Formula	Case	Functional	Remark	Dissociation energy into 2 separate interstitial F atoms 5.1 Å into amorphous HfO2 (positive if bound), Fermi level at the valence band maximum of amorphous In2O3 [eV]	Binding energy of 2 F atoms relative to separate interstitials 5.1 Å into amorphous HfO2 (positive if bound), Fermi level in the middle of the amorphous In2O3 band gap [eV]	Dissociation energy into 2 separate interstitial F atoms 5.1 Å into amorphous HfO2 (positive if bound), Fermi level at the conduction band minimum of amorphous In2O3 [eV]
O vacancy decorated with 2 F atoms near the amorphous HfO2/amorphous In2O3 interface	1.0 Å into the amorphous HfO2 from interface 1	r2SCAN meta-GGA	one site in one model; a lower structure may be missing; not checked against measurements	3.54	3.54	3.54